DFT results

Pt2Mo (110) in Immm, 6.8 Å thick layer
functional: r2SCAN+SOC
density of states within about 0.2 eV of the Fermi energy: 0.810 states/eV per atom

NiAs-type TiSe (11-20), 5.0 Å thick layer
functional: v2-sregTM
density of states within about 0.2 eV of the Fermi energy: 1.004 states/eV per atom